DFT results

orthorhombic GeSnSi2O8 (Pmmm, No. 47)
functional: DFT (LDA)
volume: 9.0 Å³/atom

tetragonal TiBrCl (P4/nmm, No. 129)
functional: PET-OMat-S (machine-learned potential)
volume: 22.8 Å³/atom